Simulation summary

1. otherwise clean Si0.75Ge0.25(001)-2×1, band of the Si-Cl stretch of Cl bonded to Si (one mode per cell) at the reacting site before the step Cl* + H* → HCl(g) (at the two atoms of one dimer (Si-Cl and Si-H)), cell area 2.4 nm²: DFT-PBEsol (remark: not checked against measurements) out-of-plane IR intensity per cell 22 km/mol
2. a-In–Ga–Zn–O with cation ratio In:Ga:Zn = 1:4:1, In atom (neighbours O at 2.06, 2.12 and 2.28 Å; nearest metal Ga at 2.80 Å; 1.72 Å from the defect) at an O vacancy with one H 3.0 Å away (charge 0; as a hydroxyl; the missing O was bonded to 1 In and 2 Ga; the metals nearest to the vacant site are Ga at 1.4 Å, In at 1.7 Å, Ga at 1.7 Å, Ga at 3.3 Å and Ga at 3.4 Å): DFT (r2SCAN) (remark: not checked against measurements; a learned potential made the glass; it may ionize in a larger cell; this method's Ga and In couplings were 30 to 70% too small in two measured radicals; the isotropic part lacks core polarization) A_iso(¹¹⁵In) 3808 MHz, ¹¹⁵In A-tensor principal value (smallest by absolute value) 3766 MHz, principal value of A(¹¹⁵In) with the second-largest magnitude 3772 MHz, principal hyperfine parameter A_ii of ¹¹⁵In (largest in magnitude) 3885 MHz
3. bilayer of α-In2Se3-type In2S3 (fourfold side down) on α-In2Se3-type In2S3 (fourfold side up) in AcBbA AbBcA stacking, under +4% biaxial strain, stacking listed bottom to top, anions in uppercase: rev-vdW-DF2 (remark: not checked against measurements) stacking energy relative to AcBbA BcCaB 113.08 meV per unit cell, d_int (distance between the layers' facing atomic planes) 3.761 Å
4. Al(CH3CH(CH2)CH3)3 adsorbed on Al/Ni-terminated NiAl(110) precovered with 3.0 (EtCp) per nm², surface cell area 1.64 nm²: rev-vdW-DF2 (remark: this method missed its lab check on clean surfaces) binding energy to the surface (negative if bound) -0.87 eV
5. amorphous-phase Al2O3, θ(F) = 7.2 nm⁻², ligand transfer F* + SiCl(CH3)3 → Cl* + SiF(CH3)3, which hands Cl to a top Al atom (originally bonded to 2 O and 2 F), 1.11 nm² surface cell: RPBE//r2SCAN+rVV10 (remark: r2SCAN+rVV10 missed its lab check on barriers; one patch of a glass that a learned potential made; the barrier may be largely the molecule's release from another site; the surface is metastable, as it has a lower form) energy barrier from the adsorbed state 1.10 eV, transition-state energy vs. reactants at infinite separation 0.93 eV, E_a,rev (from the adsorbed products) 0.67 eV
6. a-In–Ga–Zn–O with cation ratio In:Ga:Zn = 1:2:1, O atom (bonded to 2 In and 1 Zn; 2.57 Å from the defect) at interstitial H (charge -1; as a hydroxyl; nearest metals Zn at 2.3 Å, Ga at 2.6 Å, In at 2.7 Å, In at 2.7 Å and In at 2.8 Å): LAK on r2SCAN geometries (remark: such values missed their lab check; a learned potential made the glass; metals trap two of the electrons, and in HSE06 such forms are almost never as stable as charge +1; includes a lasting rearrangement of the glass) nuclear quadrupole coupling constant C_Q of ¹⁷O 4.68 MHz
7. otherwise adsorbate-free InP(110) surface, reaction Al(CH3)2* → AlCH3* + CH3(g) (desorption of a radical) at a surface P atom, 1.47 nm² surface cell: r2SCAN+rVV10 (remark: not checked against measurements) E_des 2.75 eV
8. m-ZrO2(-111) fluorinated to 18.0 F per nm², ligand transfer F* + AlCl(CH3)2 → Cl* + AlF(CH3)2, which hands Cl to a top Zr atom (originally bonded to 5 F and 3 O; already with 2 Cl in place of as many F), 1.33 nm² surface cell: ωB97M-V//r2SCAN+rVV10 (remark: not checked against measurements; the starting surface has a lower form; the surface is metastable, as it has a lower form) initial-state adsorption energy E_ads (negative values indicate binding) -1.50 eV, ΔE from separated reactants to adsorbed products, prior to desorption -1.04 eV
9. GaAs (F-43m) with F on 6.25% of the As sites (1.4×10²¹ cm⁻³), neutral dopant superlattice, r2SCAN cell parameters of the undoped host, mm2 (C_2v) symmetry at the dopant, SOC excluded: TASK on r2SCAN geometries (remark: not checked against measurements; the host is distorted throughout the cell) position of the L conduction-band minimum relative to E_c before doping 0.340 eV, shift of the L-point conduction band valley relative to E_C after doping -0.055 eV
10. 2-atom Nb cluster on the Ir(111) surface, lowest-energy structure found, unreacted with the surface: r2SCAN+rVV10 (remark: this method missed its lab check) energy released per atom when isolated adatoms aggregate into the cluster (positive if exothermic) -0.27 eV, ΔE for detaching one adatom to infinite separation on the surface -0.53 eV, excess energy per atom relative to the bulk metal -0.06 eV, average binding energy per atom of the supported cluster, free-atom reference (positive = bound) 6.82 eV
11. In-Ga-O in the amorphous phase (In:Ga at. ratio 2:1), O atom (of a hydroxyl; neighbours In at 2.11 Å (which has 5 O), In at 2.25 Å (5 O), In at 2.31 Å (6 O); H at 0.989 Å; 0.99 Å from the defect) at interstitial H (charge +1; as a hydroxyl; nearest metals In at 2.5 Å, In at 2.6 Å, Ga at 2.6 Å, In at 2.6 Å and In at 2.7 Å), 1 eV smearing, energy calibration from the experimental ZnO peak position: r2SCAN with a full core hole (remark: not checked against measurements; a learned potential made the glass) O K-edge XAS peak cross-section (1st of 3 peaks) 1.10 Mb, cross section at the 2nd of 3 maxima in the O K-edge NEXAFS 1.48 Mb, maximum cross-section of the 3rd of 3 peaks in the O K-edge absorption spectrum 0.82 Mb
12. near-interface Ge dangling bond backed by three Ge, GeO2 on Ge(110), z = 0.9 Å into Ge, with z = 0 at interface 1: hybrid DFT (HSE06) (remark: one site in one model) total spin magnetization in charge state +1 0.00 μ_B, Ge–Ge bond length, the shortest bond of the Ge atom, in charge state +1 2.410 Å, IAO partial charge on Ge (charge state +1) 0.20 e